First-principles data

Q: What does LDA give for rutile-structured TiO2 with Ti-site Sn substitution (1 in 8 f.u.) ((110) layer lattice-matched to MoO2 by in-plane strain, Cm symmetry, axes labeled as in ideal rutile with a no longer than b) (remark: not checked against measurements)?
A: The cell parameter a is 4.734 Å, the b-axis length is 4.734 Å, the length of lattice vector c is 2.758 Å, the volume per formula unit is 30.89 Å^3 and the largest departure of a unit-cell angle from 90° is 1.9 °.

Q: What does r2SCAN+rVV10 give for SrTiO3 (perovskite, 4 f.u. cell, 3 Ba in place of Sr) (lowest arrangement found, (001) film at -1% biaxial strain, space group Pm, pseudocubic axes a ≤ b) (remark: not checked against measurements; functionals give different space groups; for one orientation of the dopants)?
A: The cell parameter a is 3.938 Å, the b-axis length is 3.938 Å, the length of lattice vector c is 4.035 Å, the volume per formula unit is 62.59 Å^3, the average M–X–M angle between connected octahedra is 173.7 ° and the largest departure of a unit-cell angle from 90° is 0.1 °.

Q: What does LDA give for Ga-substituted wurtzite Al0.75Sc0.25N (50% cation-site substitution) (unstressed, disorder represented by a single Ga24Sc12Al12N48 quasirandom cell)?
A: The unit-cell parameter a is 3.223 Å and the unit-cell dimension along the c axis is 5.094 Å.

Task: estimate the PBEsol result for rock salt AlN with Ca on 25% of the cation sites and Ta on 12.5% of the cation sites (stress-free, one quasi-random Al30Ca12Ta6N48 cell) (remark: not checked against measurements).
Answer: unit-cell parameter a 4.379 Å

Q: What does LDA give for In-substituted wurtzite GaN (4.17% cation-site substitution) (unstressed, disorder represented by a single Ga46In2N48 quasirandom cell) (remark: not checked against measurements)?
A: The unit-cell parameter a is 3.167 Å and the unit-cell dimension along the c axis is 5.162 Å.

Task: estimate the HSE06 result for wurtzite AlN with Zn on 4.17% of the cation sites and Ti on 4.17% of the cation sites (stress-free, one quasi-random Al44Zn2Ti2N48 cell) (remark: not checked against measurements).
Answer: unit-cell parameter a 3.121 Å and unit-cell dimension along the c axis 4.981 Å

Task: estimate the HSE06 result for Mg,O-codoped wurtzite GaN with 2.08% of the cation sites occupied by Mg and 2.08% of the anion sites by O (unstressed, disorder represented by a single Ga47MgN47O quasirandom cell) (remark: not checked against measurements).
Answer: unit-cell parameter a 3.188 Å and unit-cell dimension along the c axis 5.179 Å

Task: estimate the r2SCAN+rVV10 result for wurtzite Al0.67Sc0.33N with Ca on 6.25% of the cation sites and compensating vacancies on 2.08% of the N sites (stress-free, one quasi-random Al29Sc16Ca3N47 cell) (remark: not checked against measurements).
Answer: unit-cell parameter a 3.316 Å and unit-cell dimension along the c axis 4.969 Å